Calculated properties

Formula  Symmetry  System  Theory  Remark  Result
hydroxylated monoclinic ZrO2 (-111) facet with 4.5 μ-OH groups per nm²  -  N atom (in C16H41HfN4; bonded to 2 C and Hf; N-C 1.45 to 1.46 Å, N-Hf 2.06 Å; one of 2 alike) of reacted Hf(NEt2)4 (turned into C16H41HfN4 (with H from the slab, on O)), coverage 0.56 per nm²  r2SCAN ΔSCF on r2SCAN+rVV10 geometries  its lab check passed, but had no case like this; other products may be lower  N 1s binding energy (referenced to the vacuum level of the adsorbate-free surface, calibrated to one measured line) 401.88 eV
Ag(111) + 1.2 F/nm² (adsorbed on the bare surface)  -  removal of one surface atom as Ag(g), 0.86 nm² cell  RPBE//r2SCAN+rVV10  not checked against measurements; an upper bound  removal energy at the easiest site found, with any ligands taken from the surface 2.28 eV
the aqueous oxidation of the Si-H bond of SiH2(SiH3)-H (a cluster model of silicon) by H2SO5  -  3 further explicit waters, etchant at 1 mol/L, its parts already together, one-step oxidation  ωB97M-V/SMD//B3LYP-D4  this method missed its lab check; B3LYP-D4 and ωB97M-V disagree, so the saddle may be misplaced; probably too high, as this functional overestimates saddles with a long O-O bond  electronic part (gas phase) of the Gibbs activation barrier at 25 °C 107.6 kJ/mol; ΔΔG‡_solv (continuum model, 25 °C) 2.7 kJ/mol; zero-point component ΔE_ZPE of the Gibbs activation energy at 25 °C -8.8 kJ/mol; finite-temperature enthalpy correction to the Gibbs free energy barrier (without ZPVE) at 25 °C 4.9 kJ/mol; entropic component of the activation free energy (−TΔS, 25 °C) 36.6 kJ/mol
short-circuited IrO2(100)/Pca2_1-Hf0.5Zr0.5O2(001)/IrO2(100) heterostructure with each electrode terminated by its O plane  -  8 cation planes thick, ordered alloy, rutile IrO2 strained to fit the film, abrupt single-domain model, polarization counted from cubic fluorite, with 1/2 O removed and 1/2 F added for each outermost cation at its top interface, at the bottom electrode  r2SCAN+rVV10  this method missed its lab check; an electrode reconstructed; includes any change in the interface's bonding  electron barrier with polarization pointing away from the electrode minus that with it pointing toward the electrode 2.08 eV; effective screening length λ 0.275 Å
interstitial Ti in a-SiOₓ with stoichiometry parameter x = 1.5  -  charge +2, Fermi level at mid-gap, mean over cells' lowest sites  PBEsol on r2SCAN geometries  not checked against measurements; the glass is a bond-switching model; the glass settled further in some cells  insertion energy relative to bulk Ti 3.21 eV; insertion energy relative to an isolated Ti atom -2.61 eV
fcc Rh Σ5 (310)[001] symmetric tilt grain boundary with Mg segregant  -  substituting for Rh, 1.09 solute atoms per nm²  r2SCAN + Landauer transport  this method missed its lab check on pure metals' clean boundaries; may not be converged  segregation-induced change in GB specific resistance -0.018 fΩ m²; RA 0.507 fΩ m²; 1 − T̄ (T̄ = mean electron transmission probability) 54.5 %; areal Landauer conductance 1.075 ×10¹⁵ S/m²
single sulfur atom on a suspended single-layer 1H-WSe2 membrane with one selenium atom missing from its upper side  -  at the transition state for passing through  r2SCAN+rVV10  bonds of the sheet break open; within the noise  3rd highest harmonic wavenumber of the guest with the sheet frozen 87 cm⁻¹
amorphous InGaZnO4 of low density (4.75 g/cm³)  -  O atom (bonded to 2 Ga and 1 Zn; 2.76 Å from the defect) at an O vacancy holding one H (charge -1; as H on metal; the missing O was bonded to 2 In, 1 Ga and 1 Zn; nearest metals In at 1.7 Å, Ga at 2.0 Å, In at 2.4 Å, Zn at 2.7 Å and Zn at 3.4 Å)  LAK on r2SCAN geometries  such values missed their lab check; a learned potential made the glass; it may ionize in a larger cell; metals trap two of the electrons, and in HSE06 such forms are almost never as stable as charge +1  nuclear quadrupole coupling constant C_Q of ¹⁷O 4.77 MHz
pristine GaAs(110)  -  etch step *GaCl2 + Cl2(g) → *GaCl2-Cl + Cl (on 1 As), where Cl is shared with Ga (Cl2 splitting its Cl-Cl bond; once the site has reacted with 2 Cl2), 1.35 nm² cell  r2SCAN+rVV10  -  ZPE(product) − ZPE(separated reactants) 0.02 eV
monoclinic HfO2  P2_1/c  nitrogen–calcium defect pair (N_O–Ca_Hf), charge +2, spin 1/2, on the O site with 3 Hf at a mean 2.08 Å, about C1 symmetry, nucleus: O with 1 N at 1.36 Å, 2 Hf at 2.12 to 2.40 Å and 1 Ca at 2.29 Å, 1.36 Å from the atom with the most spin  HSE06  -  atomic p spin population ρp (PAW sphere) 0.089 electrons
Co_i in amorphous GeSe  -  charge 0, mean over cells  HSE06 on r2SCAN geometries  not checked against measurements; a learned potential made the glass; an electronic state is unsure; a lower path may be missing; charge or spin leaves the guest in some cells  effective migration barrier over 10 Å, measured from the lowest site 1.24 eV
CuCl2(001)  -  reaction Cu* + dmpe(g) → Cu(dmpe)* (dmpe = 1,2-bis(dimethylphosphino)ethane) at a top Cu atom (originally bonded to 4 Cl), 1.67 nm² cell  HSE06-D3(BJ)//r2SCAN+rVV10  not checked against measurements; a lower magnetic state may exist; a state may be metastable; its electronic state is in doubt  ΔE_rxn for the ligand-uptake step -1.60 eV
Zn-doped wurtzite BeO with Zn on 33.3% of cation sites  -  stress-free, one quasi-random Be32Zn16O48 cell, lowest unconstrained path found for polarization reversal in 48 formula units  r2SCAN+rVV10  not checked against measurements  switching barrier Eb 42.2 meV per formula unit
Si on N's site with added H near the interface of Si3N4 on the polar faces of GaN  -  3.9 Å into the GaN from interface 1, the Ga face, (0001), of GaN against Si3N4  r2SCAN  one site in one model; includes a wider rearrangement of the stack; its depth differs with its charge; not checked against measurements  hydrogen binding energy relative to the interstitial 4.9 Å inside GaN, with the Fermi level at the valence band maximum of GaN (positive if bound) -0.79 eV; H binding energy, interstitial reference 4.9 Å into the GaN (positive = bound), EF at the GaN midgap -0.35 eV; E_bind(H) w.r.t. H_i 4.9 Å into GaN, positive if bound, EF at CBM(GaN) 0.59 eV
amorphous gallium-zinc oxide (1:2 Ga:Zn)  -  O atom (bonded to 4 Zn; 2.83 Å from the defect) at an O vacancy holding one H (charge -1; as H on metal; the missing O was bonded to 4 Zn; nearest metals Zn at 1.8 Å, Zn at 1.8 Å, Zn at 2.0 Å, Zn at 2.2 Å and Ga at 3.1 Å)  HSE06 on r2SCAN geometries  such values missed their lab check; a learned potential made the glass; it may ionize in a larger cell; metals trap two of the electrons, and in HSE06 such forms are almost never as stable as charge +1  nuclear quadrupole coupling constant C_Q of ¹⁷O 2.63 MHz
OH-terminated amorphous SiO2 (4.1 OH nm⁻²)  -  band of the torsion of OH bonded to Si (one mode per cell) at the reacting site before the step O-H* + O-MoOCl3* → (O)2MoOCl2* + HCl (earlier: MoOCl4 binds at O-H and loses Cl as HCl), 1.5 nm² cell  PBEsol  such values missed their lab check in r2SCAN+rVV10; one small patch, and a learned potential made the glass; less sure, as it couples to atoms that were held  harmonic normal-mode frequency 573 cm⁻¹
subsurface interstitial N under the Pt(111) surface  -  the most weakly bound atom of an adsorbed layer of 10.6 N atoms/nm² (5 per cell), with the others left on the surface, most stable site up to 2.15 Å deep  BEEF-vdW on rescaled rev-vdW-DF2 geometries  the same calculation in rev-vdW-DF2 missed its lab check on pure metals; reference state: metastable, as a structure with two adatoms bonded lies lower  energy relative to adsorbed N 0.16 eV
hydroxylated wurtzite ZnO(0001) (5.6 bridging OH/nm²)  -  C atom (in C5H13InNO; bonded to 2 H, N and C) of the adsorbed product of the step O-InMe(dmp)* + H2O → O-In(OH)(dmp)* + CH4 (earlier: InMe2(dmp) binds at O-H and loses Me as CH4; dmp = 3-dimethylaminopropyl), coverage 0.92 per nm²  r2SCAN ΔSCF on r2SCAN+rVV10 geometries  its lab check passed, but had no case like this; the slab has an unscreened polarization field; the slab's own field lowers the top's lines by roughly 0.2 eV against the substrate's; the product may have lower forms  C 1s binding energy (referenced to the vacuum level of the adsorbate-free surface, calibrated to one measured line) 289.52 eV
amorphous indium-zinc oxide (1:5 In:Zn)  -  O atom (neighbours Zn at 1.94 Å (which has 4 O), Zn at 1.95 Å (4 O), In at 2.11 Å (5 O); 3.9 Å from the defect) at an O vacancy (charge 0; the missing O was bonded to 1 In and 3 Zn; nearest metals Zn at 1.6 Å, Zn at 2.1 Å, Zn at 2.3 Å, In at 2.6 Å and Zn at 3.3 Å)  r2SCAN  not checked against measurements; a learned potential made the glass; with the core hole its sign may differ  initial-state ΔBE(O 1s) vs. the O mean in the defect-free film -0.56 eV; ΔEB(O 1s, initial state) with respect to the same site in the defect-free cell -0.65 eV
perovskite (SrTiO3)_8 containing 4 substitutional Ba at Sr positions  -  one quasi-random cell, (111) film at -2% biaxial strain, space group C2/c, pseudocubic axes a ≤ b ≤ c  LDA  the same calculation in r2SCAN+rVV10 missed its lab check; functionals disagree on whether it's polar; for one orientation of the dopants; its symmetry isn't settled; r2SCAN+rVV10 missed a lab check of how strain shifts anatase's soft mode; omits the quantum motion that keeps real SrTiO3 non-polar  soft-mode frequency along the a axis 10 cm⁻¹; soft-mode wavenumber along b 10 cm⁻¹; soft-mode frequency ωs in the c direction 10 cm⁻¹; relative weight of the soft mode in the phonon part of the permittivity (E ∥ a) 0.97; relative contribution of the soft mode to the lattice dielectric constant along b 0.97; soft-mode fraction of the ionic dielectric tensor component ε_ion,cc 0.96
vacancy-compensated, anion-doped Pca2₁ HfO2 with C on 1.56% of anion sites and 1.56% of O sites empty  -  stress-free, Hf32CO62 cell  r2SCAN+rVV10  -  Q_Bader(Hf), mean 2.71 e; Q_Bader(O), mean -1.37 e; Q_Bader(C), mean -2.04 e
amorphous In-Ga-Zn-O (In:Ga:Zn = 5:1:3)  -  nearest metal to an H on metal at an O vacancy holding one H (charge +1)  HSE06 ΔSCF on r2SCAN geometries  not checked against measurements; a learned potential made the glass; some sites aren't minima in HSE06; some sites include a lasting rearrangement of the glass  1σ spread of the In 3d core-level binding-energy shift over 7 sites where that atom is In 0.30 eV
Ge(100)-(2×1), with one OH and one H on each dimer, and every OH on the same side of the row, after replacing 0.8 OH per nm² by Cl  -  removal of one surface atom as GeCl(g), 1.28 nm² cell  HSE06//r2SCAN+rVV10  not checked against measurements; an upper bound  removal energy at the easiest site found, with any ligands taken from the surface 4.80 eV
Al2O3 on Al0.25Ga0.75N(0001)  -  Ga atom (bonded to 3 N at 1.95 to 1.97 Å; 1.9 Å from the defect's centre; 3.5 Å into the Al0.25Ga0.75N from the interface at the Ga face (0001) of Al0.25Ga0.75N) at an N vacancy (charge +1; 4.0 Å into the Al0.25Ga0.75N from the interface at the Ga face (0001) of Al0.25Ga0.75N) in a stack  PBEsol ΔSCF on HSE06 geometries  atoms' shifts narrowly missed their lab check; one small model of the interface; the glass has partly ordered  shift in the gallium 2p core-electron binding energy from its mean inside the pristine Al0.25Ga0.75N 0.49 eV; initial-state (IS) core-level shift ΔEIS of Ga 2p, with the mean binding energy inside the defect-free Al0.25Ga0.75N taken as zero 0.87 eV; total Ga 2p BE shift minus its initial-state part (ref. mean line inside defect-free Al0.25Ga0.75N) -0.38 eV